First-principles data

* a-InGaZnO4 (cooling rate 3 K/ps), O atom (bonded to 1 In, 1 Ga and 1 Zn; 2.77 Å from the defect) at an O vacancy holding one H (charge +1; as H on metal; the missing O was bonded to 2 In and 1 Zn; nearest metals Zn at 1.8 Å, In at 2.1 Å, In at 2.1 Å, Ga at 3.3 Å and Zn at 3.5 Å): r2SCAN meta-GGA (remark: not checked against measurements; a learned potential made the glass; without the cell's charged background, about 0.2 eV higher per unit of positive charge; with the core hole its sign may differ) initial-state oxygen 1s core-electron binding energy minus its mean value in the film without defects -0.38 eV, defect-induced initial-state shift in the O 1s binding energy of the same atom 0.15 eV
* otherwise H-covered Si0.75Ge0.25(001)-2×1, strained to the lattice of Si (−1.0%), reaction SiH2Cl2(g) → SiH2Cl* + Cl* (dissociative adsorption) at the two atoms of one dimer (bare Ge and bare Ge), 2.36 nm² cell: HSE06-D3(BJ)//r2SCAN+rVV10 with a ωB97M-V cluster correction (remark: r2SCAN+rVV10 missed its lab check on barriers; one random arrangement of the alloy) ΔE‡ (from the adsorbed state) 0.47 eV, ΔETS with reactants at infinite separation as reference -0.06 eV, activation energy for the back reaction 1.68 eV, maximum uphill energy along the reaction pathway, from any state to any later one 0.47 eV